Calculated properties

When Co2OS [R3m] is calculated with PET-OMat-S (machine-learned potential) (remark: doubtful: it relaxed to a cell whose proportions differ from the given one's by over 8%), the lowest optical phonon at the zone centre (negative if imaginary) is 125.5 cm⁻¹.

We ran Stillinger-Weber (force field) on HgZnS2 [P3m1] and found that its lowest optical phonon at the zone centre (negative if imaginary) is 74.47 cm⁻¹.

We ran LDA on TlGaSeTe [P-6m2, no. 187] and found that its lowest optical phonon at the zone centre (negative if imaginary) is 17.60 cm⁻¹.

We ran EAM (force field) on TiMoCo4 [F-43m] and found that its lowest optical phonon at the zone centre (negative if imaginary) is 52.78 cm⁻¹.

We ran MACE-MPA-0 (machine-learned potential) on TaSbO5 [Pm, no. 6] (remark: doubtful) and found that its lowest optical phonon at the zone centre (negative if imaginary) is 26.44 cm⁻¹.

We ran GGA-PBEsol on FeSi-type ruthenium monosilicide (ε_biax = +3% in the (001) plane) and found that its lowest optical phonon at the zone centre (negative if imaginary) is 153.0 cm⁻¹.

When CsCl-type LaZn [Pm-3m] (-3% biaxial strain in the (111) plane, other dimensions held) is calculated with LDA, the lowest optical phonon at the zone centre (negative if imaginary) is 120.7 cm⁻¹.

When SrCu2O3 [Cmmm, no. 65] (P = 3 GPa) is calculated with GGA-PBEsol, the lowest optical phonon at the zone centre (negative if imaginary) is 117.0 cm⁻¹.

When fluorite-type cobalt disilicide [Fm-3m, no. 225] (+0.5% [111] uniaxial strain) is calculated with GGA-PBE, the lowest optical phonon at the zone centre (negative if imaginary) is 321.2 cm⁻¹.

We ran PET-MAD-S 1.6 (machine-learned potential) on ordered Ba0.5Sr0.5Si2 [P2/m, no. 10] and found that its lowest optical phonon at the zone centre (negative if imaginary) is 85.12 cm⁻¹.

When BaSrFeH6 [F-43m] is calculated with SevenNet-0 (machine-learned potential), the lowest optical phonon at the zone centre (negative if imaginary) is 85.63 cm⁻¹.

We ran MACE-MPA-0+D3(BJ) (machine-learned potential) on InGaSeTe [P-3m1] (+2% biaxial strain in the (0001) plane) and found that its lowest optical phonon at the zone centre (negative if imaginary) is 16.18 cm⁻¹.